Calculated properties

Q: What does DFT-r2SCAN give for V2Pd8Si [Immm, no. 71]?
A: The mean Bader charge on vanadium atoms is 1.27 e, the mean Bader charge on palladium atoms is -0.47 e and the mean Bader charge on silicon atoms is 1.21 e.

Q: What does DFT-r2SCAN give for PtSi64 [R-3m, no. 166]?
A: The elastic constant C11 is 196 GPa, the elastic constant C12 is 54.8 GPa, the elastic constant C13 is 42.6 GPa, the elastic constant C33 is 202 GPa, the elastic constant C44 is 59.3 GPa and the elastic constant C14 is -11.6 GPa.

Task: estimate the r2SCAN shifted to the HSE06 gap result for Tm10S19 [P42/n].
Answer: real part of the refractive index at 589 nm with the electric field perpendicular to c 3.48 and refractive index along the c axis at 589 nm 2.83

Q: What does r2SCAN+rVV10 shifted to the HSE06 gap give for K3Pr2AcSe6 [C2/m, no. 12] (remark: 4f levels left out)?
A: The photon energy at which the direct absorption coefficient reaches 1 μm⁻¹ is 3.27 eV, the calculated optical absorption onset relative to Eg is 0.42 eV, the photon energy at which the direct absorption coefficient reaches 10 μm⁻¹ is 3.42 eV, the direct-transition absorption coefficient α(589 nm) is 0.00 per μm and the ideal solar cell efficiency for a 0.5 μm thick absorber with direct absorption only is 2.1 %.

Q: What does r2SCAN+rVV10 shifted to the HSE06 gap give for C5H6N4O [P21]?
A: The photon energy at which the direct absorption coefficient reaches 1 μm⁻¹ is 3.26 eV, the calculated optical absorption onset relative to Eg is 0.09 eV, the photon energy at which the direct absorption coefficient reaches 10 μm⁻¹ is 3.30 eV, the direct-transition absorption coefficient α(589 nm) is 0.00 per μm and the ideal solar cell efficiency for a 0.5 μm thick absorber with direct absorption only is 2.1 %.

Q: What does DFT-r2SCAN give for Pd4CuZn3 [I4/mmm, no. 139]?
A: The reflectance at 450 nm is 52 %, the reflectance at 550 nm is 55 %, the reflectance at 633 nm is 60 % and the reflectance at 650 nm is 61 %.

Q: What does r2SCAN + SOC give for La3AlVS7 [P63]?
A: The orbital magnetic moment of vanadium with spins along c is -0.022 μB and the orbital moment per V atom (M ∥ a) is -0.023 μB.

Q: What does DFT-r2SCAN give for Fe6CoIr [Cmmm, no. 65]?
A: The Fe 3d partial density of states at the Fermi level per eV per Fe atom is 0.25, the Co 3d partial density of states at the Fermi level per eV per Co atom is 0.17 and the Ir 5d partial density of states at the Fermi level per eV per Ir atom is 0.25.

Task: estimate the DFT-r2SCAN result for Mg4Pd2GaAl [P-6m2, no. 187].
Answer: average volume per atom 18 Å^3/atom

Q: What does DFT-r2SCAN give for dolomite-type MgCd(CO3)2 [R-3]?
A: The electron DOS mass mde is 1.4 m_e, the effective conduction band density of states (300 K) is 4e+19 per cm³, the energy distance from the lowest conduction band to the next is 1.20 eV, the hole effective mass mh* is 3.7 m_e, the density-of-states mass md* for holes is 15 m_e and the effective density of states in the valence band at 300 K is 1.4e+21 per cm³.

Q: What does DFT-r2SCAN give for RbPrNb2O7 [Imma] (remark: 4f levels left out)?
A: The E_hull is 25 meV per atom and the volumetric mass density is 5.22 g cm⁻³.

Task: estimate the DFT-r2SCAN result for Ca3Ga3Al2 [Cmcm, no. 63] (remark: metallic, and in good metals electrons carry most of the heat).
Answer: bulk-to-shear modulus ratio 1.38, compressional wave velocity 5.41 km/s, transverse sound velocity 3.29 km/s, Debye sound velocity vD 3.63 km/s, ΘD 382 K and κ_min 0.83 W m-1 K-1

Q: What does DFT-r2SCAN give for Sr2MgPt4Ge3 [P-4m2, no. 115]?
A: The volume-normalized absorption cross section of a small nanosphere in water (400–700 nm) is 26 μm²/μm³ and the volume-normalized absorption cross section of a small nanosphere in water (700–1350 nm) is 7.3 μm²/μm³.

Q: What does r2SCAN+U give for Ge2V2O7 [C2/c, no. 15]?
A: The elastic constant C44 is 65.4 GPa, the elastic constant C55 is 49.3 GPa, the elastic constant C66 is 51.4 GPa, the elastic constant C15 is 15.4 GPa, the elastic constant C25 is 13.7 GPa and the elastic constant C35 is 25.0 GPa.

Q: What does r2SCAN+rVV10 give for Cs4PbU3S12 [Im-3m, no. 229]?
A: The mean Bader charge on cesium atoms is 0.82 e, the mean Bader charge on lead atoms is 1.15 e, the mean Bader charge on uranium atoms is 2.16 e and the mean Bader charge on sulfur atoms is -0.91 e.

Q: What does r2SCAN+rVV10 give for Ba3Cu2As4 [C2/m]?
A: The elastic constant C44 is 25.8 GPa, the elastic constant C55 is 30.7 GPa, the elastic constant C66 is 26.4 GPa, the elastic constant C15 is 0.9 GPa, the elastic constant C25 is -9.2 GPa and the elastic constant C35 is -3.9 GPa.

Q: What does DFT-HSE06 give for Rb2CaP2O6 [R-3m, no. 166]?
A: The calculated lowest direct bandgap is 7.18 eV and the calculated SOC-corrected band gap is 6.39 eV.

Q: What does DFT-r2SCAN give for Y3MgAl2 [P4/mmm, no. 123]?
A: The zz component of the Mg electric-field-gradient tensor in its principal axis system is 0.87 ×10²¹ V/m², the magnesium electric field gradient (EFG) asymmetry parameter is 0.00, the abs(CQ) for Mg is 4.17 MHz, the highest nuclear quadrupole resonance frequency of magnesium is 1.25 MHz, the zz component of the Al electric-field-gradient tensor in its principal axis system is -0.62 ×10²¹ V/m² and the aluminum electric field gradient (EFG) asymmetry parameter is 0.00.

Q: What does DFT-r2SCAN give for Cs3Pb2PaO6 [P-3m1, no. 164]?
A: The electron effective mass is 2.00 m_e.

Task: estimate the DFT-r2SCAN result for Ni3VSeS3 [R3m, no. 160].
Answer: ρλ product along the least favorable axis 67.1 ×10⁻¹⁶ Ω m² and transport spin polarization Pt -66 %

Q: What does DFT-r2SCAN give for Pt7Ge2B2 [Cmmm]?
A: The ΔHf is -0.3 eV atom⁻¹.

Q: What does DFT-r2SCAN give for Co2Ni5Ir [Immm, no. 71]?
A: The magnetic moment at the Co site is 2.02 μB and the magnetic moment at the Ir site is 0.58 μB.

Q: What does DFT-r2SCAN give for Nb6CoGa2 [P-62m, no. 189]?
A: The abs(CQ) for Ga is 22.6 MHz and the highest nuclear quadrupole resonance frequency of gallium is 11.3 MHz.

Q: What does r2SCAN+rVV10 give for TlSrO2Br [P21/m, no. 11]?
A: The effective electron mass at 6° to the [101] direction is 0.52 m_e, the effective electron mass at 16° to the [10−1] direction is 0.63 m_e and the electron effective mass along b is 0.64 m_e.